At the DFT-PBEsol level, a (100) film of RuCoNiAl (about 7 Å thick, with Pt for the outermost Al) shows an average nearest-neighbor distance of 2.483 Å, a thickness t measured between outermost atomic centres of 5.537 Å and a distance from a substituent to the closest unsubstituted atom of the slab of 2.554 Å.

At the DFT-PBEsol level, the (11-20) face of PbS (space group P63/mmc) (film 10.2 angstroms in thickness) shows an average nearest-neighbor distance of 2.841 Å, a height difference between the highest and lowest nuclei in the film of 7.846 Å and a min. internuclear distance of 2.798 Å.

According to DFT-r2SCAN, the (001) face of CoNi2 (space group I41/amd) (film 15.5 angstroms in thickness) has an average nearest-neighbor distance of 2.424 Å, a height difference between the highest and lowest nuclei in the film of 13.73 Å and a min. internuclear distance of 2.406 Å.

According to DFT-PBEsol, the (11-20) face of Cd2Gd (space group P6/mmm) (film 4.9 angstroms in thickness) has an average nearest-neighbor distance of 3.071 Å, a height difference between the highest and lowest nuclei in the film of 2.852 Å and a min. internuclear distance of 3.012 Å.

At the DFT-r2SCAN level, the (110) surface of Ti3TaCoAl5 (space group P4mm) (7.9 Å film) shows an average nearest-neighbor distance of 2.670 Å, a height difference between the highest and lowest nuclei in the film of 6.108 Å and a min. internuclear distance of 2.411 Å.

According to DFT-r2SCAN, the (11-20) face of CuSiSr2 (space group R3m) (film 4.2 angstroms in thickness) has an average nearest-neighbor distance of 2.634 Å, a height difference between the highest and lowest nuclei in the film of 2.209 Å and a min. internuclear distance of 2.296 Å.

According to DFT-PBEsol, a (110) thin film of Al2CoFe (approx. thickness 8 Å, Pt instead of the outermost Co) has an average nearest-neighbor distance of 2.437 Å, a thickness t measured between outermost atomic centres of 6.371 Å and a distance from a substituent to the closest unsubstituted atom of the slab of 2.491 Å.

According to DFT-r2SCAN, the (100) face of AgPt4 (space group I4/m) (film 9.4 angstroms in thickness) has an average nearest-neighbor distance of 2.682 Å, a height difference between the highest and lowest nuclei in the film of 8.418 Å and a min. internuclear distance of 2.625 Å.

At the DFT-HSE06 level, the (11-20) face of HgS2SeZn2 (space group R3m) (film 7.9 angstroms in thickness) shows an average nearest-neighbor distance of 2.360 Å, a height difference between the highest and lowest nuclei in the film of 7.000 Å and a min. internuclear distance of 2.264 Å.

At the r2SCAN+D3(BJ) level, an atomically thin sheet of SeSi (space group Cmc21) (3-layer) shows an average nearest-neighbor distance of 2.298 Å, a thickness t measured between outermost atomic centres of 18.27 Å and an average interlayer spacing of 7.025 Å.

At the DFT-PBEsol level, a (110) thin film of Ag2RhSr4 (~13 Å thick, indexed on the ordered crystal's axes, outermost Sr replaced by Ba) shows an average nearest-neighbor distance of 2.851 Å and a thickness t measured between outermost atomic centres of 12.31 Å.

According to HSE06+D3, an atomically thin sheet of ordered PtS1.5Se0.5 (space group P2/m) (1-layer slab) has an average nearest-neighbor distance of 2.388 Å, a thickness t measured between outermost atomic centres of 2.850 Å, an a of 3.549 Å and a cell parameter along the b axis of 12.30 Å.